1. Hf4Zr6AlVN12 (space group #5): SevenNet-0 (machine-learned potential) compression modulus 258 GPa
2. Ca2Ir3O8 (space group #166): SevenNet-0 (machine-learned potential) compression modulus 102 GPa
3. rocksalt aluminium phosphide: PET-OMat-S (machine-learned potential) compression modulus 96 GPa [experiment: AlP (F-43m): bulk modulus = 95 GPa]
4. ordered LiCl0.75Br0.25 (space group #166): DFT (PBEsol) compression modulus 33 GPa
5. Ta2NbMo4 (space group #42): SevenNet-l3i5 (machine-learned potential) compression modulus 225 GPa
6. Hf2TaC3 (space group #164): SevenNet-l3i5 (machine-learned potential) compression modulus 266 GPa
7. ordered Cd0.8Zn0.2S0.6Se0.4 (space group #44): Stillinger-Weber (force field) compression modulus 62 GPa
8. BaPd2PAs (space group #99): DFT (PBEsol) compression modulus 69 GPa
9. InAlGa2O6 (space group R3): r2SCAN meta-GGA compression modulus 217 GPa
10. Ti2N2O (space group #36): DFT (PBE) compression modulus 102 GPa
11. ordered InTe0.5Se0.25S0.25 (space group #8): PET-MAD-S 1.6+D3(BJ) (machine-learned potential) compression modulus 28 GPa
12. Ge2SnSi3N8 (space group Cm): PET-OMat-S (machine-learned potential) compression modulus 224 GPa
13. TiWAl6 (space group #12): MACE-MPA-0 (machine-learned potential) compression modulus 148 GPa
14. Mg2SnS3 (space group #71): DFT (PBEsol) compression modulus 70 GPa
15. ZrTiMoN3 (space group #6): MACE-MPA-0 (machine-learned potential) compression modulus 247 GPa
16. PtCuAl3 (space group #156): DFT (PBE) compression modulus 124 GPa
17. B3N2P (space group #156): GFN1-xTB (tight binding) compression modulus 267 GPa
18. SnSi3C4 (space group R3m): PET-OMAD-S (machine-learned potential) compression modulus 185 GPa
19. PtNiCuAl2 (space group P3m1): EAM (force field) compression modulus 109 GPa
20. Al5GaSb2As4 (space group #156): PET-OMAD-S (machine-learned potential) compression modulus 60 GPa
21. Na3Cl2Br (space group #187): MACE-MPA-0 (machine-learned potential) compression modulus 20 GPa
22. SnPt3S4Se4 (space group #10): rVV10 compression modulus 47 GPa
23. ordered Mg0.2Cd0.2Zn0.6O (space group #8): MACE-MPA-0 (machine-learned potential) compression modulus 113 GPa
24. InAlSe3 (space group #155): DFT (PBE) compression modulus 64 GPa
25. ordered Ba0.5Ca0.5Mg4Y (space group #156): PET-MAD-S 1.6 (machine-learned potential) compression modulus 30 GPa
26. NaLi5CdCl8 (space group #71): DFT (PBE) compression modulus 26 GPa
27. ScGa2AlO6 (space group #146): SevenNet-l3i5 (machine-learned potential) compression modulus 191 GPa
28. diamond-cubic Ge (space group Fd-3m): PET-OMat-S (machine-learned potential) compression modulus 56 GPa [experiment: bulk modulus = 74.9 GPa (diamond structure, 295 K)]
29. Li4MgBi3 (space group #139): DFT (PBE) compression modulus 31 GPa
30. GeSi4C (space group #44): SevenNet-0 (machine-learned potential) (remark: doubtful: it relaxed to a cell whose proportions differ from the given one's by over 8%) compression modulus 100 GPa
31. HgTe (space group F-43m): PET-OMAD-S (machine-learned potential) compression modulus 37 GPa [experiment: bulk modulus = 45.5 GPa]
32. Ga5AlPN5 (space group #8): SevenNet-l3i5 (machine-learned potential) compression modulus 137 GPa